Calculated properties

Hf2TiSe6 (space group R-3), +2.4% uniaxial strain along [11-20]
functional: PBE+D3(BJ)
E_strain: 3.993 meV per atom
uniaxial stress (+ tensile, − compressive): 2.462 GPa

LaGdO2Te (space group P3m1)
functional: PBE
largest atomic spin magnetic moment: 6.761 μ_B